Al2CuIr in Cmme, #67 by r²SCAN+SOC => average volume per atom 13.3 Å³ per atom
Ag8Cu in C2/m, #12 by r2SCAN => heat of formation 0.04 eV/atom